Calculated properties

## Zn2Cd3Se2Te3 (R3m), (0001)-plane biaxial strain: +1.5%
HSE results
theoretical E_g (direct): 1.238 eV
strain energy E_s: 3.635 meV per atom
mean in-plane stress σ_∥ (positive = tensile): 1.264 GPa

## calcium zinc selenide (CaZnSe2) (R-3m)
GGA-PBEsol results
theoretical E_g (direct): 1.686 eV

## Al3PAsSb (Cm)
evGW0@r2SCAN results
theoretical E_g (direct): 1.711 eV

## bismuth tungsten oxide (Bi6WO12) (R-3), sheared by +1.5% between the [1-100] and [11-20] axes
r²SCAN results
theoretical E_g (direct): 2.952 eV

## tetragonal BaO2 (I4/mmm), -1.5% strain applied along the [110] axis
r2SCAN+D4 results
theoretical E_g (direct): 2.762 eV

## BiRhI6 (C2), -1.5% uniaxial strain along [100]
optB88-vdW results
theoretical E_g (direct): 1.215 eV

## lutetium gold oxide (LuAuO2) (P6_3/mmc)
DD-r2SCANH+SOC results
theoretical E_g (direct): 3.750 eV

## AlBP2 (R3m), +2% strain applied along the [0001] axis
GGA-PBEsol results
theoretical E_g (direct): 1.454 eV